When NiSi2-contacted silicon with a type-B interface and 1/3 P occupancy of plane 0 at a doping level of 3×10²⁰/cm³ is calculated with r2SCAN, the electron barrier is 0.378 eV, the Fermi level's depth in the slab's own bands is 0.00 eV and the log10 of the p-type contact resistivity is -8.72 Ω cm².